At the DFT-PBEsol level, In6BiSbTe4 (No. 12) shows a theoretical band gap of 0.0 eV.
At the vdW-DF level, SrPdAuSi2 (F222) shows a theoretical band gap of 0.0 eV.
At the TM level, BaLaAuS2Se (Cmcm) shows a theoretical band gap of 1.6 eV.
According to DD-RSH-CAM, Rb3K3Te2SSe3 (No. 146) has a theoretical band gap of 2.7 eV.
At the hybrid DFT (HSE06) level, LiSe8 (No. 5) shows a theoretical band gap of 0.0 eV.
At the evGW0@r2SCAN level, ordered BaCaSi0.5Ge0.5S4 (No. 6) shows a theoretical band gap of 4.4 eV.
At the DD-r2SCANH level, CsScTe2 (P63/mmc) shows a theoretical band gap of 1.8 eV.
At the DFT-PBEsol level, Ba2CN2O (No. 166) (keeping the Sr2CN2O lattice) shows a theoretical band gap of 2.3 eV.
At the PBEsol+D3 level, Li3BiS4 (No. 121) shows a theoretical band gap of 1.1 eV.
According to TM, Os2O5 (No. 12) has a theoretical band gap of 0.0 eV.
At the hybrid DFT (HSE06) level, Pb4STe3 (C2/m) (-1.5% uniaxial strain along [010]) shows a theoretical band gap of 1.0 eV.
At the HISS level, Mn6Zn2CN (Fm-3m) shows a theoretical band gap of 0.0 eV.